Calculations on MgVRh2 in Fm-3m, No. 225 with r2SCAN yield a reflectance (450 nm) of 55 %, a reflectance (550 nm) of 55 %, a reflectance (633 nm) of 55 % and a reflectance (650 nm) of 55 %.

With r2SCAN, we obtain for Cr3Ga in P4/mmm, No. 123 a site moments (Ga) of -0.06 μB.

Calculations on CaPd2Ge2 in P4/nmm, No. 129 with r2SCAN yield a resistivity times mean free path along worst axis of 34.3 ×10⁻¹⁶ Ω m².

Calculations on La3PtAg2In3 in P-62m, No. 189 with r2SCAN yield a shear modulus of 27.5 GPa, a Young's modulus of 73.0 GPa, a Poisson ratio of 0.33, a density of 8.54 g/cm³, a hydrostatic bulk modulus of 69.7 GPa and a universal anisotropy index of 0.34.

Calculations on Na2GeBr4 in Pbam with r2SCAN + SOC yield a valence spin splitting of 0.00 meV, a valence spin splitting coefficient α of 0.00 eV Å, a conduction spin splitting of 0.00 meV and a conduction spin splitting coefficient α of 0.00 eV Å.

With r2SCAN, we obtain for MgCu2Zn10 in Fmmm, No. 69 a nearest neighbours (Cu–Zn) of 2.48 Å, a nearest neighbours (Zn–Zn) of 2.52 Å and a nearest neighbours (Mg–Zn) of 2.99 Å.

With r2SCAN+U+rVV10 shifted to the HSE06 gap, we obtain for Pb3MnBr6Cl2 in C2/m, No. 12 an onset of direct absorption at 1 per μm of 3.93 eV, a theoretical onset above band gap of 0.26 eV, an onset of direct absorption at 10 per μm of 4.21 eV, a direct absorption at 589 nm of 0.00 per μm and an efficiency of an ideal solar cell 0.5 μm thick by direct absorption of 0.1 %.

Calculations on Sc(NO3)2(OH)·3H2O in P-1, No. 2 with r2SCAN+rVV10 yield a field gradient Vzz (Sc) of -0.99 ×10²¹ V/m², a field gradient's asymmetry (Sc) of 0.42, a quadrupole coupling size (Sc) of 5.27 MHz and a highest NQR line (Sc) of 1.11 MHz.

Calculations on CaY3Ru in P2_1/m, No. 11 with r2SCAN yield a formation energy of -0.17 eV per atom.

Calculations on ZnCoPuO6 in P-31c, No. 163 with r2SCAN+U yield a sizes of spin moments (with spin-orbit coupling, Pu) of 1.16 μB and a net spin moment (with spin-orbit coupling) of 0.95 μB per formula unit.

With r2SCAN, we obtain for La2FeCoGe2C in Cm, No. 8 an electrons per atom (filled shells, La 5d) of 2.1, an electrons per atom (filled shells, La 4f) of 0.2, a band centre from the Fermi level (filled shells, La 4f) of -1.96 eV, an electrons per atom (filled shells, Fe 3d) of 6.7, a band centre from the Fermi level (filled shells, Fe 3d) of -2.55 eV and an electrons per atom (filled shells, Co 3d) of 7.8.

Calculations on NaCd2AlSe4 in I-42m with r2SCAN+rVV10 yield a field gradient Vzz (Na) of 1.03 ×10²¹ V/m², a field gradient's asymmetry (Na) of 0.00, a quadrupole coupling size (Na) of 2.58 MHz, a highest NQR line (Na) of 1.29 MHz, a field gradient Vzz (Cd) of 3.65 ×10²¹ V/m² and a field gradient's asymmetry (Cd) of 0.00.

With r2SCAN+U, we obtain for Zn3Co2Al4O12 in C2/m, No. 12 a mean Bader basin volume (Zn) of 10.1 Å³, a mean Bader basin volume (Co) of 7.3 Å³, a mean Bader basin volume (Al) of 3.2 Å³ and a mean Bader basin volume (O) of 11.6 Å³.

With r2SCAN+rVV10 shifted to the HSE06 gap, we obtain for CsNaAsCl6 in P312, No. 149 a theoretical onset above band gap of 0.02 eV, an onset of direct absorption at 10 per μm of 2.73 eV, a direct absorption at 589 nm of 0.51 per μm and an efficiency of an ideal solar cell 0.5 μm thick by direct absorption of 7.9 %.

Calculations on SmFeGe2O7 in P2_1/c, No. 14 with HSE06 (remark: 4f levels left out) yield a theoretical least direct gap of 4.04 eV.

With r2SCAN, we obtain for YMg2Al2 in I4/mmm, No. 139 a states at the Fermi level of 0.32 per eV per atom.